DFT results

formula; case; method; remark; result
bare InP(110); etch step SF4(g) → 2 F (each on 1 In) + SF2 (on 1 P) (SF4 breaking its S-F bond), 1.47 nm² cell; RPBE//r2SCAN+rVV10; "not checked against measurements; the saddle may be that of another motion"; "E_a from the initial state of the path 0.25 eV; ΔE_TS (relative to the separated reactants) 0.16 eV; reverse activation energy 0.98 eV"
amorphous SiO2 with 4.1×10¹⁴ OH/cm²; "reaction O-H* + O-Fe(iPr-amd)* → (O)2Fe* + HiPr-amd (later ligand exchange; following O-H* + Fe(iPr-amd)2 → O-Fe(iPr-amd)* + HiPr-amd; the grafted Fe is bonded to one O of the surface; iPr-amd = N,N'-diisopropylacetamidinato), 1.45 nm² cell"; rev-vdW-DF2//r2SCAN+rVV10; "r2SCAN+rVV10 missed its lab check on barriers; a lower path may exist; may be largely strain; one patch of a glass that a learned potential made"; "E_a 0.28 eV; reverse barrier from the adsorbed products 1.04 eV; energetic span δE, max(E_j − E_i) with state j after state i, desorption included 2.12 eV"